Computed values

Q: What does r2SCAN+rVV10 give for TeSe (P1)?
A: The ΔH_f is -0.01 eV atom⁻¹.

Q: What does DFT-r2SCAN give for SnIrSe (P2_1/c)?
A: The ΔH_f is -0.46 eV atom⁻¹.

Task: estimate the DFT-r2SCAN result for CaGd2Te4 (P2/m).
Answer: ΔH_f -1.72 eV atom⁻¹

Q: What does DFT-r2SCAN give for AgBTe2 (I-42d)?
A: The ΔH_f is 0.14 eV atom⁻¹.

Task: estimate the r2SCAN+rVV10 result for K2Ti4O9 (C2/m).
Answer: ΔH_f -3.16 eV atom⁻¹

Task: estimate the r2SCAN+rVV10 result for CuIn2AsTe2 (Cc).
Answer: ΔH_f -0.33 eV atom⁻¹

Task: estimate the DFT-r2SCAN result for γ-brass Cu5Zn8.
Answer: ΔH_f -0.13 eV atom⁻¹
Experiment gives it a formation enthalpy of -158 kJ/mol (298 K).

Q: What does DFT-HSE06 give for Mg4TeS3 (Pm-3m)?
A: The ΔH_f is -1.31 eV atom⁻¹.

Q: What does DFT-r2SCAN give for Sr3Cu4Zn4 (C2/m) (NSP calculation)?
A: The ΔH_f is -0.11 eV atom⁻¹.

Q: What does DFT-r2SCAN give for Mn2Ir (Cmmm)?
A: The ΔH_f is -0.42 eV atom⁻¹.

Q: What does DFT-r2SCAN give for rock-salt CaTe (Fm-3m) (no spin)?
A: The ΔH_f is -1.92 eV atom⁻¹.
In experiments on CaTe (Fm-3m), the formation enthalpy is -272.1 kJ/mol.

Task: estimate the DFT-r2SCAN result for Co4Al3Ge (Pmmm).
Answer: ΔH_f -0.41 eV atom⁻¹